hexagonal SiC (4H, P6₃mc) with 1.3×10²¹ In atoms/cm³ occupying 2.78% of the C positions, neutral impurity under periodic boundary conditions, hexagonal-layer site surrounded by 4 Si, site-symmetry group 3m, cell held at the undoped r2SCAN lattice, without spin-orbit coupling | HSE06 on r2SCAN geometries (remark: not checked against measurements; another form is close in energy, and other methods may prefer it) | share of the conduction band edge on In: 6.7 % | spin splitting of the conduction band edge (minority minus majority): 0.024 eV
RuO(ads) on I-precovered Ru(0001) with an I areal density of 5.9 × 10^14 cm⁻², 1.02 nm² of surface per periodic cell | optB88-vdW//rev-vdW-DF2 (remark: the same calculation in rev-vdW-DF2 missed its lab check on clean surfaces) | formation energy (against Ru(s), H2O(g) and H2(g)): 1.30 eV | change in adsorption energy from the clean surface (positive if weaker): 0.22 eV
4H-SiC(0001) surface with each topmost Si atom capped by one H atom, surface Si atom (bonded to 3 C, and to C of the adsorbate; level with the adsorbate-free surface's top heavy atom) beside reacted CF2 (turned into CHF2 (with H from the slab, on Si)), adsorbed at a surface density of 1.02 × 10¹⁴ per cm² | HSE06 ΔSCF on r2SCAN+rVV10 geometries (remark: other products may be lower) | core-level Si 2p3/2 binding energy (from the vacuum level of the adsorbate-free surface, calibrated to one measured line): 105.70 eV | core-level Si 2p3/2 binding-energy shift (relative to the substrate's own line): 0.06 eV
titanium disilicide [#70], freestanding nanowire (growth direction [100], diameter 1.21 nm), a shortest and c longest, Ti$_{13}$Si$_{26}$ per period, 39 atoms in total | r²SCAN (remark: partly reconstructed from the ideal cut) | density of states at the Fermi level: 0.457 states/(eV atom)
β-silicon nitride, nitrogen on the silicon site (N$_\text{Si}$), charge +2, Cs symmetry, local vibrational mode: the highest of 4 | HSE06 at r2SCAN's lattice | harmonic wavenumber: 1260 cm-1
HfCp2Cl2 adsorbed on amorphous HfO2 with 6.7 OH per nm², molecularly adsorbed at 0.84 per nm² | r2SCAN+rVV10 (remark: not checked against measurements; one small patch, and a learned potential made the glass) | adsorption energy (negative if bound): -1.34 eV
polar orthorhombic ZrO$_{2}$ (space group 29) with a cation-site Ge fraction of 6.25%, (001) film, biaxial strain ε = -1%, one quasi-random cation arrangement in a Zr$_{30}$Ge$_{2}$O$_{64}$ cell | r2SCAN+rVV10 (remark: not checked against measurements) | computed band gap (counting any defect levels): 4.27 eV
Mo (110), bare, trimethylamine adsorbed, 1.12 nm² slab cell, gas phase at 10 Pa | transition-state theory on optB88-vdW//r2SCAN+rVV10 (remark: not checked against measurements) | log10 of the equilibrium fractional coverage by the intact molecule, ignoring reactions (250 °C): -1.4
gas-phase dissociative ionization e⁻ + BMe2(NEtMe) → BMe2 + NEtMe⁺ (rearranged) + 2 e⁻ | r2SCAN-D4//ωB97X-D3(BJ) (remark: not checked against measurements) | thermochemical threshold energy at 0 K: 10.21 eV
hydrogenated amorphous silicon, with 10% H (modelled as H12Si108), reaction Si-Si + HF → Si-F + H-Si of one molecule with one Si-Si bond, at one 2.37 Å bond picked as typical, with the attacked Si bonded to 4 Si, and the leaving Si to 4 Si at angles of 90°, 96° and 116° to the bond | r2SCAN on r2SCAN+rVV10 geometries (remark: barely checked against measurements; a learned potential made the glass; some cells of the glass have a lower form; probably about 0.2 eV too low, to judge by coupled cluster on molecules; the highest of 2 saddles) | transition-state energy (relative to the free gas and the empty glass): 1.45 eV
otherwise H-terminated Si(111), reaction SiH3CH3(g) → SiH2CH3* + H* (dissociative adsorption) at two neighbouring top atoms (bare Si and bare Si), cell cross-section 1.15 nm² parallel to the surface | transition-state theory on rev-vdW-DF2//r2SCAN+rVV10 (remark: r2SCAN+rVV10 missed its lab check on barriers) | log10 of the rate constant of crossing the barrier in s⁻¹ (from the adsorbed state, 800 °C): 11.3 | log10 of the rate constant of crossing the barrier in s⁻¹ (from the adsorbed state, 1000 °C): 11.3
B substituting for Si at the coincidence interface of tetragonal WSi2(110) with N-terminated TiN(111), one solute atom per 0.71 nm², matched at 4:9 surface cells, rotated by 0.2°, TiN strained by 1.2% and 0.4% | r²SCAN (remark: this method missed its lab check; an idealized interface, with no sites tried inside the TiN) | Rice-Wang change in the work of separation per solute atom (negative if embrittling) (solute on the TiN fracture surface): 2.69 eV | change in the work of separation per area (solute on the TiN fracture surface): 0.61 J/m²